Calculated properties

At the HSE level, LaGaAl2O6 in R3 shows a computed Eg of 5.43 eV.

According to GGA-PBE, ZrRu3C in Pm-3m (+1.5% shear strain between [001] and [110]) has a density of states within about 0.2 eV of the Fermi energy of 0.311 states/eV per atom, an energy relative to the unstrained structure of 1.329 meV atom⁻¹ and a shearing stress of 2.093 GPa.

According to SCAN, rhodochrosite (MnCO3) in R-3c (-0.5% biaxial strain in the (10-10) plane) has a magnetic moment of 0.00 μB/atom.

At the PBE+D3(BJ) level, Au4C2F3N3 in P-62m, no. 189 shows an E_form of 0.55 eV/atom.

According to HSEsol, HfO6Pb2Ru in P4/mmm, no. 123 (remark: doubtful) has a magnetic moment of 0.21 μB/atom.

According to GGA-PBEsol, Cu8Ge2HfSr in Cmmm, no. 65 ((010) biaxial strain, ε = -1.6%) has a unit-cell parameter a of 4.860 Å, a b lattice parameter of 8.776 Å, a c of 8.064 Å, a calculated density of 8.881 g/cm³, a mean NN distance of 2.513 Å and a shortest Sr nearest-neighbour distance of 2.852 Å.

At the PET-OMat-S (machine-learned potential) level, GeO8Si2Zr in P2/m, no. 10 (+2% (100) biaxial strain, out-of-plane dimension fixed) shows an energy relative to the unstrained structure of 13.21 meV atom⁻¹ and a ⟨σ∥⟩ (tension positive) of 10.47 GPa.

At the PET-MAD-S 1.6 (machine-learned potential) level, Li2MgSn in P63/mmc, no. 194 (fixed Li2MgPb cell) shows a Voigt–Reuss–Hill shear modulus of 19.91 GPa, a Hill Young's modulus EH of 47.78 GPa, a C11 of 76.58 GPa, a C12 of 26.00 GPa, a C13 of -0.39 GPa and a C33 of 49.42 GPa.

At the SevenNet-l3i5 (machine-learned potential) level, BNb4PTe2 in P-3m1, no. 164 shows a Voigt–Reuss–Hill shear modulus of 36.05 GPa, a Hill Young's modulus EH of 99.06 GPa, a C11 of 153.4 GPa, a C12 of 91.58 GPa, a C13 of 132.7 GPa and a C33 of 245.3 GPa.

At the revPBE level, δ-NW in P-6m2, no. 187 ((11-20) biaxial strain, ε = -1.5%) shows a density of states within about 0.2 eV of the Fermi energy of 0.510 states/eV per atom, a Fermi-surface average of vF of 7.006 10⁵ m/s, an energy relative to the unstrained structure of 11.01 meV atom⁻¹ and a ⟨σ∥⟩ (tension positive) of -11.69 GPa.

According to optB88-vdW, a sheet of GeBi2Se2Te2 (+1% uniaxial strain in its plane, at right angles to a shortest lattice vector) has an energy relative to the unstrained structure of 0.516 meV atom⁻¹ and a uniaxial membrane stress (negative in compression) of 0.650 N/m.

According to PBEsol0, Mg2O6SiSn in R3, no. 146 has a computed Eg of 5.77 eV.

According to GGA-PBE, CoHf2Ni2Si4 in Imm2, no. 44 (pressurized to 10 GPa) has a maximum first-shell bond length around cobalt of 2.815 Å and a ΔV/V of -10.99 %.

According to r²SCAN, AlNbO4 in Pbcn, no. 60 (+2.4% (001) biaxial strain, out-of-plane dimension fixed) has a hole conductivity effective mass (directional harmonic mean) of 1.538 m0, an energy relative to the unstrained structure of 19.77 meV atom⁻¹ and a ⟨σ∥⟩ (tension positive) of 12.46 GPa.

According to GGA-PBEsol, AlBNSb in Pmm2, no. 25 has a calculated density of 4.973 g/cm³, a mean NN distance of 1.886 Å, a unit-cell parameter a of 2.762 Å, a b lattice parameter of 3.754 Å, a c of 5.590 Å and an average distance from the B site to its 2 nearest neighbors of 1.565 Å.

At the r²SCAN level, PtCo3Ge2Si2 in Pm (+1% uniaxial strain along [001]) shows an average volume per atom of 13.1 Å3/atom.